Calculated properties

[CCSD(T)//PBE0-D3(BJ)] the gas-phase reaction AlHCl2 → AlCl2 + H (remark: not checked against measurements): reaction enthalpy at 298 K = 353.7 kJ/mol
[r2SCAN+rVV10//rev-vdW-DF2] the reaction BH* → B* + H* on Ni(111) (remark: the same calculation in rev-vdW-DF2 missed its lab check): activation barrier from the adsorbed reactant = 0.74 eV
[CCSD(T)//ωB97X-D3(BJ)] ionizing electron–Sr(OH)2 collision in the gas phase that yields the Sr(OH) cation, a neutral OH fragment and 2 free electrons (remark: not checked against measurements): thermochemical threshold energy at 0 K = 9.58 eV
[optB88-vdW//rev-vdW-DF2] H loss from cyclic CH(SiH3)CHCHCHCH* to cyclic CH(SiH2)CHCHCHCH* and adsorbed H on Si-terminated Mo3Si(110) (remark: the same calculation in rev-vdW-DF2 missed its lab check; the top lies below the separated reactants or products): activation barrier from the adsorbed reactant = 0.13 eV, energy of the transition state relative to the gas-phase reactant = -1.72 eV
[RPBE on rescaled r2SCAN geometries] IrAl (Pm-3m), interstitial N, another low site, N next to 4 Al and 2 Ir, 1.50 Å from the nearest ideal Ir site (remark: not checked against measurements; the real crystal is probably full of vacancies, unlike this ideal one): relative energy (above r2SCAN's most stable site, which has N next to 4 Al and 2 Ir; without zero-point energy) = 0.04 eV
[DFT (r2SCAN)] Ti at the (21-31) twin interface of hcp Ru, one solute per 0.93 nm² of GB, occupying the most loosely packed Ru site (remark: this method missed its lab check): segregation energy from a substitutional site in bulk Ru (negative if bound) = -0.50 eV
[r2SCAN-D4//ωB97X-D3(BJ)] the gas-phase ion-pair formation e⁻ + GaHCl → GaH⁺ + Cl⁻ + e⁻ (remark: not checked against measurements): thermochemical threshold energy at 0 K = 7.96 eV
[B2GP-PLYP-D3(BJ)//ωB97X-D3(BJ)] gas-phase DEA channel InH3(AsH3) + e⁻ → InH3⁻ + AsH3 (remark: not checked against measurements): thermochemical threshold energy at 0 K = -0.09 eV
[r2SCAN+rVV10] trimethyl(pyrrolidino)silane adsorbed on bare α-MoO3(010), undissociated, 0.77 molecules/nm² (remark: not checked against measurements; the gap nearly closes, so it's sensitive to the cell and method; at best metastable, as a reacted form is lower in r2SCAN+rVV10): adsorption energy (negative if bound) = -0.92 eV
[RPBE on r2SCAN+rVV10 geometries] single Hf atom on free-standing monolayer 1H-MoS2 with a V_MoS3 vacancy complex (one Mo and three neighbouring S, cut from the upper face) (remark: the same calculation in r2SCAN+rVV10 missed its lab check): binding energy (at its deepest site, against the free atom, positive if bound) = 7.70 eV, energy relative to an adatom on the pristine sheet (at its deepest site) = -5.76 eV
[transition-state theory on r2SCAN+rVV10] amorphous SiO2 film surface with an areal OH density of 4.1/nm², dimethylbis(methylcyclopentadienyl)hafnium adsorbed on a full inhibitor layer of (dimethylamino)trimethylsilane (bound by SiMe3(NMe2) + H* → SiC3H9* + C2H7N; 2.8 per nm²), A = 1.45 nm² per cell (remark: not checked against measurements; one patch of a glass that a learned potential made; the slab has a lower form; with estimated vibrations): log10 of the rate constant of molecular desorption in s⁻¹ (150 °C) = 12.1
[r2SCAN-D4//ωB97X-D3(BJ)] gas-phase negative ion formation via e⁻ + WH3 → WH2 + H⁻ (remark: not checked against measurements): thermochemical threshold energy at 0 K = 2.21 eV
[scalar-relativistic Hartree-Fock] pair of neutral Re and Au atoms in vacuum, unrestricted formalism, lowest electronic state obtained (remark: unlike r2SCAN's): net number of unpaired spins (0.6 Å apart) = 4, net number of unpaired spins (1.2 Å apart) = 4, net number of unpaired spins (1.5 Å apart) = 4, net number of unpaired spins (1.6 Å apart) = 6, net number of unpaired spins (1.8 Å apart) = 6
[DFT-PBEsol] zinc-blende GaP, point defect Sn(Ga), charge state +1: distance from Sn to P (the 4 nearest P) = 2.50 Å, stretching force constant between Sn and P (the 4 nearest P) = 7.4 eV/Å²
[r2SCAN+rVV10 on rescaled rev-vdW-DF2 geometries] Mo in place of one Si atom 4.4 Å below the Si-terminated tetragonal MoSi2(112) surface (remark: the same calculation in rev-vdW-DF2 missed its lab check on pure metals): substitution energy (Mo taken from solid Mo, Si returned to solid Si) = 2.46 eV
[RPBE//rev-vdW-DF2] acac overlayer on the mixed Co/Si termination of CoSi(100), 1.56 nm² cell, acac: acetylacetonate (remark: not checked against measurements): mean formation energy per adsorbate (0.6 per nm², against CH4(g), H2O(g) and H2(g)) = 5.96 eV, mean formation energy per adsorbate (1.3 per nm², against CH4(g), H2O(g) and H2(g)) = 5.96 eV, mean formation energy per adsorbate (1.9 per nm², against CH4(g), H2O(g) and H2(g)) = 6.17 eV, mean formation energy per adsorbate (2.6 per nm², against CH4(g), H2O(g) and H2(g)) = 6.30 eV, mean formation energy per adsorbate (3.2 per nm², against CH4(g), H2O(g) and H2(g)) = 6.45 eV, mean formation energy per adsorbate (3.8 per nm², against CH4(g), H2O(g) and H2(g)) = 6.94 eV